Crystal; Space group; Case; Theory; Result
NbSn2; Fddd; -; DFT-r2SCAN; electronic DOS in a window of about ±0.4 eV centered on the Fermi energy 0.493 states/eV per atom
ordered CuS0.5Se0.5; P3m1, #156; biaxially strained by -1.5% in the (0001) plane; BLYP; "electronic DOS in a window of about ±0.4 eV centered on the Fermi energy 0.382 states/eV per atom; strain energy 3.606 meV/atom; average in-plane stress (tensile positive) -1.904 GPa"
Ni9Pt2Co; P4/mmm, #123; -; DFT-r2SCAN; "electronic DOS in a window of about ±0.4 eV centered on the Fermi energy 1.121 states/eV per atom; near-E_F spin polarization -71.95 %; maximum local spin moment 2.071 μ_B"
Na4Pd3AuPb4; C222, #21; -; DFT-PBE; electronic DOS in a window of about ±0.4 eV centered on the Fermi energy 0.359 states/eV per atom
FeZn13; C2/m; +4.5% shear strain between [100] and [010]; PW91; "electronic DOS in a window of about ±0.4 eV centered on the Fermi energy 0.294 states/eV per atom; strain energy 6.576 meV/atom; τ 3.330 GPa"
pyrochlore Cd2Os2O7; -; -; DFT-PBE; electronic DOS in a window of about ±0.4 eV centered on the Fermi energy 0.545 states/eV per atom
Ti4Nb4C5; Cm, #8; biaxially strained by +3.6% in the (001) plane; DFT-r2SCAN; electronic DOS in a window of about ±0.4 eV centered on the Fermi energy 0.450 states/eV per atom
ZnNi2O4; Fd-3m; spins ferromagnetic; DFT-PBE; "electronic DOS in a window of about ±0.4 eV centered on the Fermi energy 0.514 states/eV per atom; near-E_F spin polarization 90.41 %; maximum local spin moment 0.795 μ_B"
ordered Zr0.8Hf0.2S2; Immm, #71; -; DFT-PBEsol; electronic DOS in a window of about ±0.4 eV centered on the Fermi energy 0.313 states/eV per atom
Nb2CN; R-3m, #166; -; DFT-PBE; electronic DOS in a window of about ±0.4 eV centered on the Fermi energy 0.423 states/eV per atom
HfZr2CN2; C2/m, #12; -; DFT-r2SCAN; electronic DOS in a window of about ±0.4 eV centered on the Fermi energy 0.260 states/eV per atom
MoTe2; Pa-3, #205; -; DFT-r2SCAN; "electronic DOS in a window of about ±0.4 eV centered on the Fermi energy 0.308 states/eV per atom; near-E_F spin polarization -86.92 %; maximum local spin moment 2.095 μ_B"